First-principles data

- tetragonal LaMnFeSn2 [No. 119]: r2SCAN (remark: not the ground state) mean density of states in a window of roughly ±0.2 eV centred on E_F 0.554 states/eV per atom, spin polarization around the Fermi energy -48.99 %, largest atomic spin magnetic moment 3.992 Bohr magnetons
- tetragonal Ga6P3As2Sb [No. 115]: GFN1-xTB (tight binding) stiffness matrix element C44 38.35 GPa, ν_H 0.288, Vickers hardness H_V from an empirical formula 4.703 GPa, longitudinal acoustic velocity (polycrystalline average) 4.803 km/s, transverse acoustic velocity v_T in polycrystalline form 2.623 km/s, θ_D^el 302.2 K
- hexagonal B6P5N [No. 189]: HSE06 calculated band gap 0.86 eV
- orthorhombic BePbPAs [No. 24]: LDA mean density of states in a window of roughly ±0.2 eV centred on E_F 0.035 states/eV per atom
- orthorhombic NbTaWMo [No. 35]: PBEsol intrinsic resistivity at 300 K 6.0 uOhm cm
- pyrite-type SiO2, at 3 GPa: PBEsol lowest zone-centre optic mode frequency (negative when imaginary) 323.0 cm⁻¹, mean clamped-ion dielectric constant 4.040, directionally averaged long-wavelength refractive index 2.010, optical birefringence (extraordinary minus ordinary) 0.000 [lab value: SiO2 (amorphous) at ambient pressure: refractive index 1.458 (visible); SiO2 (quartz, P3121) at ambient pressure: size of the birefringence 0.009 (amethyst quartz); SiO2 (α-quartz, P3121) at ambient pressure: electronic permittivity 2.4]
- Sc3Pd2Mg [P4/mmm], on the lattice of Sc3Pd2Zn: PBEsol basal-plane resistivity due to electron-phonon scattering at room temperature 21.36 uOhm cm, phonon-induced electrical resistivity in the c direction at room temperature 61.83 uOhm cm, λ_ep 0.458, electron mean free path λ (300 K) 4.664 nm
- Co2NbSi2 [I4/mmm], +2.4% biaxial strain in the (100) plane, other dimensions held: PBEsol mean density of states in a window of roughly ±0.2 eV centred on E_F 0.533 states/eV per atom, E_strain 21.93 meV per atom, mean biaxial stress (tension positive) 11.05 GPa
- orthorhombic CoPdCu [No. 44]: EAM (force field) (remark: without LO-TO splitting) highest phonon wavenumber at q = 0 (without LO–TO splitting) 234 cm⁻¹
- ZrTiCo2Cu2In2 [P-4m2], -0.8% biaxial strain in the (110) plane: HSE06 mean density of states in a window of roughly ±0.2 eV centred on E_F 0.704 states/eV per atom, E_strain 0.719 meV per atom, mean biaxial stress (tension positive) -0.956 GPa
- zinc-blende BeSe: HSE06 calculated band gap 3.53 eV [lab value: band gap 4.2 eV]
- monoclinic Ti4RuIrSi4 [No. 12]: optB88-vdW formation energy per atom -0.67 eV/atom
- trigonal Hg4SiGe3Te4 [No. 156], -1.5% biaxial strain in the (0001) plane: HSE06 mean density of states in a window of roughly ±0.4 eV centred on E_F 0.140 states/eV per atom, mean biaxial stress (tension positive) -0.503 GPa
- orthorhombic SrSnS2 [No. 26]: rVV10 hole effective mass (harmonic mean over directions) 0.105 m_0, arithmetic mean of the Voigt and Reuss shear moduli 22.56 GPa, Hill Young's modulus E_H 57.60 GPa, maximum phonon frequency at Γ (simulation cell) 242.9 cm⁻¹, ν_H 0.277, longitudinal acoustic velocity (polycrystalline average) 4.198 km/s
- ScTaO4 [Cmc21]: SevenNet-l3i5 (machine-learned potential) formation energy per atom -3.07 eV/atom
- tetragonal BaAgN2 [No. 123], on the lattice of BaAgO2: r2SCAN mean density of states in a window of roughly ±0.2 eV centred on E_F 1.172 states/eV per atom, Fermi-surface average of v_F 3.035 10⁵ m/s, ħω_p (directional average) 4.561 eV, ħω_p,ab 4.957 eV, c-axis Drude plasma frequency 3.639 eV, direction-averaged resistivity scaling figure of merit (ρ_0λ) 8.631 10⁻¹⁶ Ω m²
- tetragonal BaSrZn [No. 123]: PBEsol (remark: without LO-TO splitting) highest phonon wavenumber at q = 0 (without LO–TO splitting) 113 cm⁻¹
- CaNiAsN [P4/nmm]: r²SCAN+SOC mean density of states in a window of roughly ±0.2 eV centred on E_F 0.420 states/eV per atom
- MgTaCo2 [P4/mmm], -0.8% biaxial strain in the (001) plane: PET-OMat-S (machine-learned potential) E_strain 1.138 meV per atom, mean biaxial stress (tension positive) -1.594 GPa
- trigonal V2TiSiC4 [No. 156], +1.5% uniaxial strain along [0001]: MACE-MPA-0 (machine-learned potential) E_strain 1.457 meV per atom, uniaxial normal stress (compression negative) 2.701 GPa
- monoclinic CaMnBr4Cl2 [No. 5]: rVV10 magnetic moment per atom 0.38 μB/atom
- Cs2AuI [Fm-3m]: SevenNet-l3i5 (machine-learned potential) cell volume per atom 46.4 A^3/atom
- rhombohedral Zn3InAlSe6 [No. 146]: PBEsol stiffness matrix element C44 20.14 GPa, ν_H 0.276, longitudinal acoustic velocity (polycrystalline average) 3.804 km/s, transverse acoustic velocity v_T in polycrystalline form 2.115 km/s, θ_D^el 242.8 K, hole effective mass (harmonic mean over directions) 0.499 m_0
- trigonal RbLiHgF6 [No. 149]: PBEsol cell volume per atom 17.3 A^3/atom